Simulation summary

Within PET-OMat-S (machine-learned potential), V2Mn in I4/mmm (-0.5% biaxial strain in the (110) plane) is found to have a lowest q = 0 optical phonon frequency ν_opt (minus sign if imaginary) of 224.1 1/cm. Ta2Al3In in Fmmm was studied in HSE06, where its lowest q = 0 optical phonon frequency ν_opt (minus sign if imaginary) equals 43.05 1/cm. BaAgAuF6 in C2 (+6.75% shear strain between [001] and [010]) was studied in r2SCAN, where its lowest q = 0 optical phonon frequency ν_opt (minus sign if imaginary) equals 55.15 1/cm. Within PBEsol, Pd2CuSn4 in R-3m (+0.8% biaxial strain in the (10-10) plane) is found to have a lowest q = 0 optical phonon frequency ν_opt (minus sign if imaginary) of 52.25 1/cm.